Calculated properties

HSE06@PBE gives a sheet of Ba3SnO4 (+1% uniaxial strain along a shortest lattice vector) a computed bandgap energy of 1.3 eV. PBE+D3 predicts that bismuth antimonide (space group F$\bar{4}$3m) has a computed bandgap energy of 0.0 eV. DFT-HSE06 predicts that HfSiC$_2$ (space group P3m1) has a computed bandgap energy of 1.6 eV. DFT-HSE06 gives a sheet of HfO2 a computed bandgap energy of 6.5 eV.